IrAg2CuAl4 in P3m1 by DFT (PBEsol) → single-crystal elastic constant C33 195.5 GPa, single-crystal elastic constant C44 31.83 GPa, ν (Hill average) 0.361, longitudinal wave velocity of the polycrystalline aggregate 4.898 km s⁻¹, aggregate shear-wave velocity VS 2.283 km s⁻¹, Debye temperature from elastic wave velocities 306.9 K